We ran r2SCAN+D4 on 1T-TiSe2 and found that its bulk elastic modulus is 33 GPa.
When trigonal ZnGeTeO6 (P312) is calculated with r2SCAN, the κL along the highest-κ direction at 300 K (r2SCAN, BTE) is 8.81 W m⁻¹ K⁻¹.
We ran r2SCAN+rVV10 on orthorhombic Ba3MgTl (Cmcm) and found that its maximum plasma frequency over all directions is 2.90 eV.
When MgHf3N4 (R-3m) (element: Mg) is calculated with r2SCAN, harmonic, the min. optical phonon freq. at Γ (DFT-r2SCAN, neg. if imag.) is 80 cm⁻¹, the r2SCAN maximum zone-center phonon frequency without the nonanalytic correction is 643 cm⁻¹, the r2SCAN frequency of the softest cell-doubling mode (imaginary shown as negative) is 44 cm⁻¹, the wavenumber of the largest imaginary mode at the r²SCAN level (written as negative, 0 if absent) is 0 cm⁻¹, the r²SCAN maximum phonon frequency ω_max is 643 cm⁻¹ and the ⟨ωph⟩ (r2SCAN) is 336 cm⁻¹.
When orthorhombic Hg2CdSe3 (Imm2) (temperature: 300) is calculated with HSE06, the maximum directional lattice thermal conductivity κ_lat at T = 300 K (BTE with HSE06 force constants) is 1.15 W m⁻¹ K⁻¹, the average isotopically pure lattice thermal conductivity at 300 K (BTE, HSE06) is 1.10 W m⁻¹ K⁻¹, the four-phonon scattering fraction for heat-carrying phonons at 300 K (BTE, HSE06) is 37.0 %, the Λ at κ_cum/κL = 0.5 (HSE06 phonon BTE, 300 K) is 35.9 nm, the lattice thermal conductivity along the a axis at 300 K from the Boltzmann transport equation with HSE06 is 1.15 W m⁻¹ K⁻¹ and the lattice thermal conductivity along the b axis at 300 K from the Boltzmann transport equation with HSE06 is 1.03 W m⁻¹ K⁻¹.
When monoclinic RbHfF5 (P2_1/c) is calculated with HSE06, the calculated bandgap energy is 9.10 eV.
We ran r2SCAN on tetragonal Rb3Mn2Br7 (I4/mmm) and found that its bulk elastic modulus is 22 GPa.
We ran r2SCAN on tetragonal Fe2GeSi (P4/mmm) and found that its transport spin polarization (negative if minority spins dominate) is 0.00 %, its smallest principal plasma frequency is 3.68 eV, its maximum plasma frequency over all directions is 3.79 eV, its ρ0λ is 27.6 10⁻¹⁶ Ω m², its best-axis ρλ product is 27.3 10⁻¹⁶ Ω m² and its resistivity times electron mean free path along the axis where the product is largest is 28.4 10⁻¹⁶ Ω m².
We ran HSEsol on defect chalcopyrite CdIn2Te4 and found that its net magnetization is 0.00 Bohr magnetons per atom.
We ran r2SCAN on Sr2Zn3In (Cm) and found that its net magnetization is 0.00 Bohr magnetons per atom.
We ran r2SCAN on rhombohedral Sc2Cu2P3 (R-3m) and found that its volume is 16.4 Å³ per atom.
When the (011) surface of Zr3AuS (Cmcm) is calculated with r2SCAN, the electron work function is 3.42 eV.